## amorphous In-Ga-Zn-O (In:Ga:Zn = 3:1:1), O atom (neighbours Zn at 1.91 Å (which has 4 O), In at 2.04 Å (4 O), In at 2.11 Å (5 O); 2.33 Å from the defect) at an O vacancy (charge 0; the missing O was bonded to 2 In and 2 Zn; nearest metals Zn at 1.5 Å, In at 1.9 Å, In at 2.3 Å, Zn at 2.3 Å and Zn at 3.5 Å), broadened by 1 eV, energy scale aligned to the experimental peak of ZnO
r²SCAN with a full core hole results
remark: such values missed their lab check; a learned potential made the glass; it may ionize in a larger cell
oxygen K-edge XAS onset (0.25 Mb cross-section threshold): 531.08 eV
O K-edge XAS intensity-weighted average energy (IWAE, 528–548 eV): 538.48 eV
1st peak energy in O K-XANES (of 3 peaks): 533.7 eV
O K-edge absorption peak energy (2nd of 3 peaks): 539.5 eV
energy of the 3rd of 3 absorption maxima at the oxygen K edge: 544.0 eV